| Crystal | Symmetry | Case | Theory | Volume [Å3/atom] |
|---|---|---|---|---|
| YSc4N5 | R-3m | -3% biaxial strain in the (0001) plane | DFT (PBEsol) | 11.3 |